Simulation summary

| formula | space group | case | theory | remark | result |
|---|---|---|---|---|---|
| bare m-HfO2(001) surface | - | C atom (bonded to 2 H, C and Zn) of intact adsorbed ZnEt2, coverage 0.95 per nm² | r²SCAN ΔSCF on r²SCAN+rVV10 geometries | its lab check passed, but had no case like this; the surface is metastable, as it has a lower form | core-level C 1s binding energy (from the vacuum level of the adsorbate-free surface, calibrated to one measured line) 289.15 eV |
| cubic yttrium oxide | - | Co incorporated on the Y sublattice, on the Y site with 6 O neighbours at a mean 2.28 Å, net spin 3 μB at charge -1 and 2 μB at charge -2, in a metastable form at charge -1 | DD-r²SCAN | a lower electronic state was found; such values missed their lab check | relaxation energy (charge -1, from the geometry of charge -2) 1.64 eV; relaxation energy (charge -2, from the geometry of charge -1) 1.60 eV |
| a 2-atom Mg cluster on monolayer 1T-SnS2 | - | lowest form found, including any reaction with the surface | PBEsol | the same calculation in r2SCAN+rVV10 missed its lab check; it reacts with the surface, and a lower structure may well be missing | binding energy per atom against isolated adatoms (positive if bound) 0.13 eV; energy per atom relative to the bulk metal -0.68 eV; binding energy per atom against free atoms (positive if bound) 2.40 eV |
| α-cristobalite SiO2(101) surface with 4.9 single silanol groups per nm² | - | band of the bend of CH bonded to two C and Ru (mixed with the C-C stretch of CH bonded to two C and Ru; the 4th highest in wavenumber of 5 such; 2 modes per cell) at the reacting site before the step O-Ru(C5H5)* + HCOOH → O-Ru(O2CH)* + CpH (earlier: RuCp2 binds at O-H and loses Cp as CpH), 1.6 nm² cell | r²SCAN+rVV10 | - | share of the named motion in the band 41 % |
| ZrSiO4 | I41/amd | Li on Si's site | DD-RSH-CAM | not converged with the cell's size; the carriers may be the host's own; a charge may not be stable | transition level above valence band (+3/+2) 1.64 eV; transition level below conduction band (+3/+2) 6.36 eV |
| N_O near the interface of the SiO2-capped polar faces of GaN | - | 2.6 Å into the amorphous SiO2 from interface 2, the N face, (000-1), of GaN against SiO2, at a site bonded to 2 Si, Fermi level at the VBM of GaN, against N2 molecules and O2 molecules | r2SCAN | one site in one model; not checked against measurements | formation energy (charge +1) 4.42 eV; formation energy (charge 0) 4.94 eV; formation energy (charge -1) 6.54 eV |
| the reaction 1/2 [CoCl2]2(g) + 5 SiH3Cl(g) → CoSi2(s) + 1/2 SiCl4(g) + 5/2 SiCl2(g) + 15/2 H2(g) | - | - | rev-vdW-DF2 | this method missed its lab check, putting depositions too far uphill | electronic reaction energy -0.81 eV; reaction free energy with each gas at 1 bar (200 °C) -3.62 eV; reaction free energy with each gas at 1 bar (300 °C) -4.14 eV; reaction free energy with each gas at 1 bar (400 °C) -4.66 eV |
| Pca2_1 Hf0.5Zr0.5O2 (101) slab in vacuum (8 cation layers) | - | polar axis c, Hf and Zr in alternate planes, with 3 H2O taken up on each face and 1 × (H⁺ taken off on the positive face and H⁺ added on the negative face) per 37 Å² cell | r²SCAN+rVV10 | not checked against measurements; the bare film is only metastable | energy change from the bare film (per cell, taking up H2O, negative if favorable) -10.593 eV |
| Al | Fm-3m | randomly placed Pt atoms on Al sites, 2.9 per 100 lattice sites | PBEsol | - | typical distance from Pt to the nearest Pt 4.34 Å; typical distance from Pt to the nearest Al 2.72 Å; typical distance from Al to the nearest Al 2.81 Å |
| F transfer to the surface (NbF5* → NbF4* + F*) on the Si-terminated NbSi2(10-12) slab with a preadsorbed H layer of 9.8 atoms nm⁻² | - | 1.53 nm² cell | RPBE//rev-vdW-DF2 | the layer rearranges into a higher form than its reference, and a lower one may exist; it binds differently on the clean surface | energy of the transition state less that on the clean surface, both relative to the gas 0.53 eV |
| gaseous SnMe3(acac) | - | name: (acetylacetonato)trimethyltin | G0W0@ωB97X-D3(BJ)//ωB97X-D3(BJ) | not checked against measurements | binding energy of occupied level 2 (counted from the highest, with levels of like energy grouped) 9.1 eV; binding energy of occupied level 3 (counted from the highest, with levels of like energy grouped) 9.8 eV; binding energy of occupied level 4 (counted from the highest, with levels of like energy grouped) 10.3 eV; binding energy of occupied level 5 (counted from the highest, with levels of like energy grouped) 11.1 eV; binding energy of occupied level 6 (counted from the highest, with levels of like energy grouped) 12.3 eV; binding energy of occupied level 7 (counted from the highest, with levels of like energy grouped) 12.7 eV |
| 4H-SiC(11-20) with 14.9 HF nm⁻² adsorbed on the initially clean surface | - | removal of one surface atom as SiF3(g), 1.07 nm² cell | RPBE//r²SCAN+rVV10 | not checked against measurements; a rebuilt layer, which a real surface needn't reach; an upper bound | removal energy (at the easiest site found, with any ligands taken from the surface) 3.76 eV |
| carbon | #227 | Ti substituting for C at the 90° Shockley partial, Burgers vector 1/6⟨112⟩, line along ⟨110⟩, glide plane (111), core structure: glide set, with the double-period reconstruction, one defect per 10.1 Å of line | r2SCAN | not checked against measurements | transition level above the bulk valence band (0/-1, at the core) 2.67 eV; transition level above the bulk valence band (-1/-2, at the core) 2.80 eV; transition level above the bulk valence band (0/-1, in the bulk) 3.73 eV |
| amorphous Ga2O3 | - | Ga atom (bonded to 4 O; 3.59 Å from the defect) at an O vacancy with one H 2.5 Å away (charge -1; as H on metal; the missing O was bonded to 3 Ga; the metals nearest to the vacant site are Ga at 1.1 Å, Ga at 1.6 Å, Ga at 2.5 Å, Ga at 3.1 Å and Ga at 3.4 Å) | LAK on r²SCAN geometries | such values missed their lab check; a learned potential made the glass; metals trap two of the electrons | quadrupole coupling C_Q of ⁷¹Ga 16.4 MHz |
| *Ir(CO) → *Ir + *CO on Ir(100) | - | - | harmonic transition-state theory on RPBE//rev-vdW-DF2 | - | log10 of the forward rate constant in s⁻¹ (200 °C) 6.0; log10 of the forward rate constant in s⁻¹ (300 °C) 7.1; log10 of the forward rate constant in s⁻¹ (400 °C) 7.9; log10 of the backward rate constant in s⁻¹ (300 °C, per site at unit coverages) 7.4 |
| ditantalum nitride | #164 | freestanding 1.17 nm thick membrane with (01-11) surface orientation, made, 15 atomic layers, both faces Ta-terminated and cut 0.18 Å above the next N layer, 300 K, current along [11-2-3] | RPBE on rescaled r²SCAN geometries | not checked against measurements | ballistic conductance per width 8.59 G₀/nm; ballistic conductance per cross-sectional area 0.564 ×10¹⁵ S/m²; ratio to the bulk's ballistic conductance per area 0.673; ratio to the bulk's conductivity (at the same constant relaxation time) 0.363 |